CaLa2Se4 [No. 10], at 600 K | r2SCAN+rVV10 | cubic forces at classical thermal displacements percent of harmonic: 27 | four phonon percent of heat carrying phonons scattering: 11 | tunnelling percent of conductivity: 10